Within r2SCAN+rVV10, tetrakis(dimethylamido)hafnium adsorbed on a full inhibitor layer of (3-aminopropyl)triethoxysilane (bound by APTES + H* → SiC7H18NO2* + C2H6O; 1.7 per nm²) on amorphous HfO₂ with 6.7 OH per 100 Å² of surface (1.19 nm² supercell) (remark: not checked against measurements; one patch of a glass that a learned potential made) is found to have a molecular adsorption energy, E(surface + molecule) − E(surface) − E(molecule) of -0.92 eV.
Within r2SCAN+rVV10, the reaction HfCp(NMe2)3 → C11H22HfN3* + H* (by C-H scission; HfCp(NMe2)3 = (cyclopentadienyl)tris(dimethylamido)hafnium) at a full inhibitor layer of isopropanol (bound by iPrOH → C3H7O* + ½ H2; 3.4 per nm²) on bare Cu(111) (1.48 nm² cell) (remark: the inhibitors move aside, over an unknown barrier) is found to have a Bader net atomic charge of the reacting Cu at the saddle point of -0.06 e, a Bader net atomic charge of the reacting C at the saddle point of 0.55 e and a Bader net atomic charge of the reacting H at the saddle point of -0.26 e.
Within rev-vdW-DF2//r2SCAN+rVV10, HfCl4 adsorbed on a full inhibitor layer of butyl(dimethylamino)dimethylsilane (bound by SiMe2(nBu)(NMe2) → SiC8H20N* + ½ H2; 1.9 per nm²), less one molecule per cell, on bare Ru(0001) slab (1.57 nm² supercell) (remark: not checked against measurements) is found to have a molecular adsorption energy, E(surface + molecule) − E(surface) − E(molecule) of -2.83 eV.
Bis(ethylbenzene)molybdenum adsorbed on a full inhibitor layer of aniline (bound by aniline → C6H6N* + ½ H2; 2.7 per nm²) on bare W(110) (1.48 nm² cell) was studied in r2SCAN+rVV10, where its closest H···H contact between the adsorbed molecule and the inhibitor layer equals 2.03 Å, its Δz of the precursor's Mo from the undisturbed layer's top heavy atom, positive above it equals 1.5 Å and its net molecular charge in the adsorbed state (Bader partitioning) equals 0.06 e.
The reaction [C4H10O3P]H* + Ru(EtCp)2 → [C4H10O3P]Ru(EtCp)* + EtCpH (Ru(EtCp)2 = bis(ethylcyclopentadienyl)ruthenium) at a full inhibitor layer of butylphosphonic acid (bound by BuPO3H2 + OH* → PC4H10O3* + H2O; 3.8 per nm²) on disordered RuO2 layer on Ru(0001), with 3.8 OH per nm² (a model of ruthenium's native oxide) (1.57 nm² cell, gas at 10 Pa) was studied in transition-state theory on optB88-vdW//r2SCAN+rVV10 (remark: not checked against measurements; a spectator ligand has slipped on or left its metal; from a constrained structure, not a true saddle; its electronic state is in doubt; one patch of a glass that a learned potential made; with estimated vibrations), where its Arrhenius Ea of the reaction from the adsorbed state at 250 °C equals 2.69 eV, its log10[k(250 °C)/s⁻¹] for the adsorbed precursor state reacting equals -12.3, its common logarithm of the rate coefficient for the reverse process (per second) at 250 °C equals 9.8 and its lg of the reactive collision probability at the surface at 250 °C equals -20.8.
Within HSE06-D3(BJ)//r2SCAN+rVV10, the reaction [C6H6N]* + MoCl5 → Cl* + [C6H6N]MoCl4 at a full inhibitor layer of aniline (bound by aniline + OH* → C6H6N* + H2O; 4.9 per nm²), less one molecule per cell, on hydroxyl-covered wurtzite ZnO(0001) (bridging OH coverage 5.6 nm⁻²) (1.44 nm² supercell) (remark: not checked against measurements; in the adsorbed product the ligand only bridges to the surface; its electronic state is in doubt; other bonds change too; the polar slab has an unscreened field; the reference layer relaxed to a lower form) is found to have a reaction energy from the separated reactants to the adsorbed products of -2.18 eV.
The reaction N-H* + MoOCl4 → N-MoOCl3* + HCl on α-cristobalite SiO₂(101) with a surface NH₂ density of 4.9 nm⁻² (1.63 nm² supercell) was studied in optB88-vdW//r2SCAN+rVV10 (remark: not checked against measurements; the adsorbed by-product has given its proton to another atom; the slab has a lower form; the surface is metastable, as it has a lower form), where its reaction energy from the separated reactants to the adsorbed products equals -1.36 eV and its reaction energy for desorption of the gaseous product equals 0.94 eV.
Within HSE06-D3(BJ)//r2SCAN+rVV10, the reaction N-H* + Hf(NMe2)4 → N-Hf(NMe2)3* + HNMe2 (Hf(NMe2)4 = tetrakis(dimethylamido)hafnium) at a full inhibitor layer of octylphosphonic acid (bound by OctPO3H2 + NH2* → PC8H18O3* + NH3; 4.3 per nm²) on a-Si₃N₄ with an areal density of 4.3 per nm² for NH₂ and 4.3 per nm² for NH (1.16 nm² supercell) (remark: not checked against measurements; from a constrained structure, not a true saddle; its edge-sharing tetrahedra may be unusually reactive; one patch of a glass that a learned potential made; other bonds change too; the slab has a lower form) is found to have an ETS relative to the separated reactants of 12.19 eV, a ΔE‡ (from the adsorbed state) of 12.78 eV and a shift of the transition-state energy by the inhibitor, inhibited less uninhibited surface, each at its best site of 13.12 eV.